According to r²SCAN, Nb$_{3}$Ag (Pm$\bar{3}$n, No. 223) has a D$_{calc}$ of 9.00 g cm⁻³, a cohesive energy E$_{c}$ of 5.35 eV/atom and a D(E$_{F}$) of 1.202 per eV per atom.
At the r²SCAN level, TaW3 (Cmcm) shows a D$_{calc}$ of 18.65 g cm⁻³, a ΔE vs. competing phases of 18 meV per atom, a cohesive energy E$_{c}$ of 8.04 eV/atom and a D(E$_{F}$) of 0.32 per eV per atom.
According to r²SCAN+U+rVV10, the (10$\bar{1}$7) surface of NaFe(CO$_{3}$)(SeO$_{3}$) (R3, No. 146) has a specific surface energy of 0.46 J/m2.
At the r²SCAN+rVV10 level, a B1 aluminum nitride(100) slab (against: Si) shows a VBM depth below vacuum (semi-local functional) of 4.84 eV and a semilocal EA of -0.74 eV. Measurements on AlN (P63mc) find an ionisation energy of 9.5 eV (air-exposed epitaxial film, unchanged after sputter and anneal, synchrotron ARUPS). Measurements on AlN (phase not stated) find an electron affinity of 1.9 eV (clean surface, approximate).
At the r²SCAN+rVV10 level, NiTiF$_{8}$ (Imm2, No. 44) shows a volume per atom of 11.3 A^3/atom.
According to r²SCAN+rVV10, Ca2Sc2O5 (P-3m1) has a D$_{calc}$ of 3.76 g cm⁻³, a ΔE vs. competing phases of 120 meV per atom and a cohesive energy E$_{c}$ of 6.54 eV/atom.
At the r²SCAN+rVV10 level, RbLiBa$_{2}$Th$_{4}$CO$_{3}$F$_{12}$ (Cmme, No. 67) shows a D$_{calc}$ of 7.21 g cm⁻³, a ΔE vs. competing phases of -10 meV per atom and a cohesive energy E$_{c}$ of 6.33 eV/atom.
At the r²SCAN+U level, a TaVO$_{5}$(001) slab (P4/n, No. 85) (on: anion) shows an anion-site hydrogen adsorption energy ΔE$_{ads}$ of -0.79 eV.
At the r²SCAN level, HfAu$_{3}$ (I4/mmm, No. 139) shows a ΔE$_{f}$ of -0.45 eV/atom.
At the GGA-PBEsol level, LaV$_{3}$O$_{9}$ (Pna2$_{1}$, No. 33) shows a total magnetic moment per atom of 0.00 μ_B/atom.
According to r²SCAN, RbTa$_{8}$B$_{2}$Te$_{8}$ (P4/m, No. 83) has a volume per atom of 26.5 A^3/atom.
According to r²SCAN, a Eu$_{3}$GaO(110) slab (Imma, No. 74) has a WF of 3.08 eV.
According to r²SCAN, CoNiSn3 (Pnnm) has a volume per atom of 18.5 A^3/atom.
At the HSE level, Mg4In34CrSnN40 (Pm) shows a computed band gap E$_{g}$ of 0.90 eV.
According to r²SCAN+rVV10, Gd$_{8}$O$_{11}$(O$_{2}$) (P2/m, No. 10) has a D$_{calc}$ of 8.22 g cm⁻³, a ΔE vs. competing phases of 70 meV per atom and a cohesive energy E$_{c}$ of 6.92 eV/atom.
According to G0W0@r²SCAN, In$_{2}$VO$_{4}$(PO$_{4}$) (Amm2, No. 38) has a smallest direct quasiparticle gap from G0W0 on top of r2SCAN of 5.55 eV and a G₀W₀/r²SCAN gap difference E$_{g}$(direct) − E$_{g}$(fundamental) of 0.13 eV.